Task: estimate the r2SCAN result for the (110) surface of Mg2ZrO4 (P4_122) (remark: on (110), next to Mg and O).
Answer: barrier to splitting gaseous H2 in r2SCAN 0.473 eV, barrier to splitting adsorbed H2 in r2SCAN 0.60 eV, transition-state energy for splitting H2 in r2SCAN 0.47 eV and energy of H2's fragments side by side in r2SCAN 0.21 eV

Task: estimate the the study of a molecule's splitting in DFT (r²SCAN, on a path from the gas that only a learned potential relaxed) result for the (111) surface of Th3CoCd3 (Fd-3m) (remark: on the ThCd side of (111)).
Answer: barrier to splitting gaseous H2 in r2SCAN 0 eV

Task: estimate the r2SCAN result for the (150) surface of FeSiB (Cmcm) (remark: on (150), next to Fe).
Answer: barrier to splitting gaseous H2 in r2SCAN 0.62 eV and transition-state energy for splitting H2 in r2SCAN 0.62 eV

Task: estimate the r2SCAN result for the (001) surface of Sc3Mg4Al (Immm) (remark: on the ScMg side of (001), with the saddle 0.28 eV below the gas).
Answer: barrier to splitting gaseous H2 in r2SCAN 0 eV

Q: What does r2SCAN give for the (01-15) surface of Fe4Ni (R-3m) (remark: on (01−15), nearest to Fe)?
A: The barrier to splitting gaseous H2 in r2SCAN is 0.01 eV.

Task: estimate the r2SCAN result for the (100) surface of In5P3Te3 (Pmm2) (remark: on the In2PTe2 side of (100), next to In and Te).
Answer: barrier to splitting gaseous H2 in r2SCAN 0.549 eV, barrier to splitting adsorbed H2 in r2SCAN 0.62 eV, transition-state energy for splitting H2 in r2SCAN 0.55 eV and energy of H2's fragments side by side in r2SCAN 0.28 eV

Q: What does r2SCAN give for the (110) surface of gallium(III) arsenide (remark: on (110), next to As and Ga)?
A: The barrier to splitting gaseous H2 in r2SCAN is 0.905 eV, the energy of H2's fragments side by side in r2SCAN is -0.10 eV and the transition-state energy for splitting H2 in r2SCAN is 0.90 eV.

Task: estimate the r2SCAN result for the (110) surface of Co2HfGa (Fm-3m) (remark: on (110), with the saddle 0.08 eV below the gas).
Answer: barrier to splitting gaseous H2 in r2SCAN 0 eV

Task: estimate the r2SCAN result for the (001) surface of BaCu3O4 (Cmmm) (remark: on (001), nearest to Cu and O).
Answer: barrier to splitting gaseous H2 in r2SCAN 0.85 eV, barrier to splitting adsorbed H2 in r2SCAN 0.93 eV and transition-state energy for splitting H2 in r2SCAN 0.85 eV

Q: What does r2SCAN give for the (010) surface of Hg3TeS2 (Imm2) (remark: on the HgS side of (010), next to Hg and S)?
A: The barrier to splitting gaseous H2 in r2SCAN is 0.872 eV, the barrier to splitting adsorbed H2 in r2SCAN is 0.95 eV, the transition-state energy for splitting H2 in r2SCAN is 0.87 eV and the energy of H2's fragments side by side in r2SCAN is 0.21 eV.

Q: What does r2SCAN give for the (110) surface of Sc4TiN5 (I4/mmm) (remark: on (110), next to N and Sc)?
A: The barrier to splitting gaseous H2 in r2SCAN is 0.483 eV, the barrier to splitting adsorbed H2 in r2SCAN is 0.57 eV, the transition-state energy for splitting H2 in r2SCAN is 0.48 eV and the energy of H2's fragments side by side in r2SCAN is 0.31 eV.

Task: estimate the the study of a molecule's splitting in DFT (r²SCAN, on a path from the gas that only a learned potential relaxed) result for the (110) surface of Sc11Co4In9 (Cmmm) (remark: on (110)).
Answer: barrier to splitting gaseous H2 in r2SCAN 0 eV

Q: What does r2SCAN give for the (001) surface of GeAsSe (Pnna) (remark: on (001), next to Ge and Se)?
A: The barrier to splitting gaseous H2 in r2SCAN is 1.936 eV, the energy of H2's fragments side by side in r2SCAN is 1.31 eV and the transition-state energy for splitting H2 in r2SCAN is 1.94 eV.

Q: What does r2SCAN give for the (10-2) surface of CsAsSe3 (P2_1/c) (remark: on (10−2), next to Se)?
A: The barrier to splitting gaseous H2 in r2SCAN is 1.112 eV, the transition-state energy for splitting H2 in r2SCAN is 1.11 eV and the energy of H2's fragments side by side in r2SCAN is 0.34 eV.

Q: What does r2SCAN give for the (130) surface of Zr3ZnN (Cmcm) (remark: on (130), with the saddle 0.30 eV below the gas)?
A: The barrier to splitting gaseous H2 in r2SCAN is 0 eV.

Q: What does r2SCAN give for the (010) surface of CeTe2S (Cmcm) (remark: on (010), next to Te)?
A: The barrier to splitting gaseous H2 in r2SCAN is 2.37 eV.

Task: estimate the r2SCAN result for the (100) surface of Bi5S8 (F-43m) (remark: on (100), nearest to S).
Answer: barrier to splitting gaseous H2 in r2SCAN 0.918 eV and transition-state energy for splitting H2 in r2SCAN 0.92 eV

Task: estimate the r2SCAN result for the (110) surface of chalcopyrite cadmium silicon arsenide (remark: on (110), next to As and Cd).
Answer: barrier to splitting gaseous H2 in r2SCAN 0.853 eV, energy of H2's fragments side by side in r2SCAN 0.69 eV and transition-state energy for splitting H2 in r2SCAN 0.85 eV

Task: estimate the r2SCAN result for the (110) surface of BaPdGe (P2_13) (remark: on (110), nearest to Pd).
Answer: barrier to splitting gaseous H2 in r2SCAN 0.06 eV

Q: What does r2SCAN give for the (100) surface of Mg3ZnN (Pm-3m) (remark: on the Mg2N side of (100), nearest to Mg and N)?
A: The barrier to splitting gaseous H2 in r2SCAN is 0.634 eV, the energy of H2's fragments side by side in r2SCAN is -0.87 eV and the transition-state energy for splitting H2 in r2SCAN is 0.63 eV.

Task: estimate the r2SCAN result for the (11-20) surface of ferroelectric LiNbO3 (R3c) (remark: on (11−20), next to Nb and O).
Answer: barrier to splitting gaseous H2 in r2SCAN 0.265 eV, barrier to splitting adsorbed H2 in r2SCAN 0.40 eV, transition-state energy for splitting H2 in r2SCAN 0.26 eV and energy of H2's fragments side by side in r2SCAN -0.12 eV

Task: estimate the r2SCAN result for the (110) surface of YHgCd2 (Cmcm) (remark: on (110), next to Cd and Y).
Answer: barrier to splitting gaseous H2 in r2SCAN 0.152 eV, barrier to splitting adsorbed H2 in r2SCAN 0.38 eV, transition-state energy for splitting H2 in r2SCAN 0.15 eV and energy of H2's fragments side by side in r2SCAN -0.14 eV

Task: estimate the r2SCAN result for the (010) surface of ZnBe2Te3 (Cc) (remark: on (010), next to Te and Zn).
Answer: barrier to splitting gaseous H2 in r2SCAN 1.209 eV, energy of H2's fragments side by side in r2SCAN 1.09 eV and transition-state energy for splitting H2 in r2SCAN 1.21 eV

Task: estimate the r2SCAN result for the (111) surface of Ti3Zn3N (Fd-3m) (remark: on the Zn side of (111), nearest to Ti).
Answer: barrier to splitting gaseous H2 in r2SCAN 0.02 eV and transition-state energy for splitting H2 in r2SCAN 0.02 eV